DFT results

KHSe3 (space group P-1), (100) surface, 12.6 Å film by PBEsol+D3(BJ) => electron affinity (EA) 3.76 eV
monoclinic MgCd4SeTe4(010) surface (space group Cm, #8), film thickness 9.1 Å by PBEsol => electron affinity (EA) 3.89 eV